crystal  case  functional  remark  O 1s XPS binding energy shift (initial-state approximation) referenced to the mean of all O sites in the defect-free film [eV]  ΔEB(O 1s, initial state) with respect to the same site in the defect-free cell [eV]
a-InGaZnO4 cooled at a rate of 3 × 10¹² K/s  O atom (bonded to 2 In and 1 Ga; to 2 In, 1 Ga and 1 Zn without the defect; 2.78 Å from the defect) at an O vacancy holding one H (charge -1; as H on metal; the missing O was bonded to 1 In, 1 Ga and 1 Zn; nearest metals In at 1.7 Å, Ga at 1.8 Å, Zn at 2.1 Å, Zn at 2.8 Å and Ga at 3.1 Å)  r2SCAN meta-GGA  not checked against measurements; a learned potential made the glass; metals trap two of the electrons, and in HSE06 such forms are almost never as stable as charge +1; without the cell's charged background, about 0.2 eV higher per unit of positive charge; with the core hole its sign may differ  -0.32  -0.24
amorphous In-Ga oxide (In:Ga = 1:5)  O atom (of a hydroxyl; neighbours Ga at 1.88 Å (which has 4 O), In at 2.14 Å (6 O); H at 0.973 Å; 0.97 Å from the defect) at interstitial H (charge +1; as a hydroxyl; nearest metals Ga at 2.4 Å, Ga at 2.6 Å, In at 2.7 Å, Ga at 2.9 Å and Ga at 3.6 Å)  r2SCAN meta-GGA  not checked against measurements; a learned potential made the glass; without the cell's charged background, about 0.2 eV higher per unit of positive charge; with the core hole its sign may differ  0.96  1.01
amorphous In-Ga-O with In:Ga = 2:1  O atom (bonded to 2 In and 1 Ga; 3.82 Å from the defect) at an O vacancy (charge 0; the missing O was bonded to 1 In and 2 Ga; nearest metals In at 1.7 Å, Ga at 1.8 Å, Ga at 2.5 Å, Ga at 3.3 Å and In at 3.4 Å)  r2SCAN meta-GGA  not checked against measurements; a learned potential made the glass; includes a lasting rearrangement of the glass; with the core hole its sign may differ  -0.23  -0.14
a-InGaZnO (In:Ga:Zn = 1:3:2)  O atom (bonded to 1 In, 2 Ga and 1 Zn; to 2 Ga and 1 Zn without the defect; 2.44 Å from the defect) at an O vacancy (charge +2; the missing O was bonded to 1 In, 1 Ga and 1 Zn; nearest metals In at 2.2 Å, Ga at 2.5 Å, Zn at 2.7 Å, Zn at 3.0 Å and Ga at 3.8 Å)  r2SCAN meta-GGA  not checked against measurements; a learned potential made the glass; includes a lasting rearrangement of the glass; without the cell's charged background, about 0.2 eV higher per unit of positive charge; with the core hole its sign may differ  0.35  0.20
amorphous In-Ga-Zn oxide (In:Ga:Zn = 2:1:2)  O atom (bonded to 4 In; to 3 In without the defect; 2.78 Å from the defect) at an O vacancy holding one H (charge -1; as H on metal; the missing O was bonded to 3 In and 1 Ga; nearest metals Ga at 1.6 Å, In at 2.2 Å, In at 2.4 Å, In at 2.5 Å and Ga at 3.4 Å)  r2SCAN meta-GGA  not checked against measurements; a learned potential made the glass; it may ionize in a larger cell; metals trap two of the electrons, and in HSE06 such forms are almost never as stable as charge +1; includes a lasting rearrangement of the glass; without the cell's charged background, about 0.2 eV higher per unit of positive charge; with the core hole its sign may differ  -0.41  0.34
a-InGaZnO (In:Ga:Zn = 4:2:3)  O atom (bonded to 2 In and 2 Zn; 3.24 Å from the defect) at an O vacancy holding one H (charge +1; as H on metal; the missing O was bonded to 3 In and 1 Zn; nearest metals In at 2.1 Å, In at 2.3 Å, Zn at 2.4 Å, In at 2.7 Å and Zn at 3.1 Å)  r2SCAN meta-GGA  not checked against measurements; a learned potential made the glass; without the cell's charged background, about 0.2 eV higher per unit of positive charge; with the core hole its sign may differ  0.42  0.16
a-InGaZnO (In:Ga:Zn = 3:1:2)  O atom (bonded to 2 In, 1 Ga and 1 Zn; 3.88 Å from the defect) at interstitial H (charge +1; as a hydroxyl; nearest metals In at 2.4 Å, In at 2.6 Å, In at 2.8 Å, In at 2.9 Å and In at 3.4 Å)  r2SCAN meta-GGA  not checked against measurements; a learned potential made the glass; without the cell's charged background, about 0.2 eV higher per unit of positive charge; with the core hole its sign may differ  0.60  0.49
a-InGaZnO (In:Ga:Zn = 2:1:1)  O atom (neighbours In at 2.09 Å (which has 5 O), In at 2.12 Å (4 O), In at 2.18 Å (6 O), In at 2.53 Å (6 O); 2.87 Å from the defect) at interstitial H (charge -1; as H on metal; nearest metals In at 1.7 Å, Zn at 2.3 Å, Ga at 3.0 Å, In at 3.4 Å and In at 3.4 Å)  r2SCAN meta-GGA  not checked against measurements; a learned potential made the glass; usually not the lowest form at this charge; without the cell's charged background, about 0.2 eV higher per unit of positive charge; with the core hole its sign may differ  -0.67  -0.60
a-InGaZnO (In:Ga:Zn = 1:1:2)  O atom (bonded to 1 In, 1 Ga and 2 Zn; 3.31 Å from the defect) at interstitial H (charge -1; as H on metal; nearest metals In at 1.8 Å, In at 1.9 Å, Zn at 2.2 Å, Zn at 2.9 Å and Zn at 3.2 Å)  r2SCAN meta-GGA  not checked against measurements; a learned potential made the glass; usually not the lowest form at this charge; includes a lasting rearrangement of the glass; without the cell's charged background, about 0.2 eV higher per unit of positive charge; with the core hole its sign may differ  0.49  0.11
amorphous In-Zn-O with In:Zn = 1:1  O atom (bonded to 3 In and 1 Zn; 3.07 Å from the defect) at interstitial H (charge -1; as H on metal; nearest metals In at 1.7 Å, In at 1.9 Å, In at 2.7 Å, In at 2.8 Å and In at 3.4 Å)  r2SCAN meta-GGA  not checked against measurements; a learned potential made the glass; usually not the lowest form at this charge; without the cell's charged background, about 0.2 eV higher per unit of positive charge; with the core hole its sign may differ  0.10  0.26
a-InGaZnO (In:Ga:Zn = 2:2:1)  O atom (bonded to 2 Ga and 1 Zn; to 1 In, 2 Ga and 1 Zn without the defect; 3.34 Å from the defect) at interstitial H (charge +1; as a hydroxyl; nearest metals Ga at 2.4 Å, Ga at 2.4 Å, In at 2.9 Å, In at 3.1 Å and Ga at 3.1 Å)  r2SCAN meta-GGA  not checked against measurements; a learned potential made the glass; without the cell's charged background, about 0.2 eV higher per unit of positive charge; with the core hole its sign may differ  0.63  0.06
amorphous form of Ga2O3  O atom (bonded to 3 Ga; 3.83 Å from the defect) at interstitial H (charge -1; as H on metal; nearest metals Ga at 1.6 Å, Ga at 2.0 Å, Ga at 2.7 Å, Ga at 2.8 Å and Ga at 3.2 Å)  r2SCAN meta-GGA  not checked against measurements; a learned potential made the glass; usually not the lowest form at this charge; without the cell's charged background, about 0.2 eV higher per unit of positive charge; with the core hole its sign may differ  0.16  -0.15
amorphous In-Ga-Zn oxide (In:Ga:Zn = 10:1:1)  O atom (bonded to 4 In; 2.71 Å from the defect) at interstitial H (charge +1; as a hydroxyl; nearest metals Zn at 2.2 Å, In at 2.6 Å, In at 2.7 Å, In at 2.8 Å and In at 2.9 Å)  r2SCAN meta-GGA  not checked against measurements; a learned potential made the glass; without the cell's charged background, about 0.2 eV higher per unit of positive charge; with the core hole its sign may differ  0.03  0.05